DFT results

Within r2SCAN+rVV10, HfP2O6F2 (P-3m1, trigonal) is found to have a stiffness matrix element C11 of 181 GPa, a stiffness matrix element C12 of 46.7 GPa, a stiffness matrix element C13 of 16.7 GPa, a stiffness matrix element C33 of 17.2 GPa, a stiffness matrix element C44 of 29.1 GPa and a stiffness matrix element C14 of -15.3 GPa.

La6P3Se2S (C2/m, monoclinic) was studied in r2SCAN+rVV10, where its stiffness matrix element C11 equals 173 GPa, its stiffness matrix element C12 equals 27.6 GPa, its stiffness matrix element C13 equals 32.4 GPa, its stiffness matrix element C22 equals 137 GPa, its stiffness matrix element C23 equals 73.6 GPa and its stiffness matrix element C33 equals 129 GPa.

Al3Pt2NiZr2Hf (Amm2, orthorhombic) was studied in r²SCAN, where its stiffness matrix element C11 equals 216 GPa, its stiffness matrix element C12 equals 136 GPa, its stiffness matrix element C13 equals 131 GPa, its stiffness matrix element C22 equals 265 GPa, its stiffness matrix element C23 equals 96.4 GPa and its stiffness matrix element C33 equals 267 GPa.

zinc-blende CuCl (F-43m, cubic) was studied in r²SCAN, where its stiffness matrix element C11 equals 64.0 GPa, its stiffness matrix element C12 equals 53.3 GPa and its stiffness matrix element C44 equals 13.4 GPa. Experiment gives it a C11 of 47 GPa (sphalerite, 300 K), a C12 of 36.3 GPa (sphalerite) and a C44 of 13.6 GPa (cubic, single crystal, 298 K).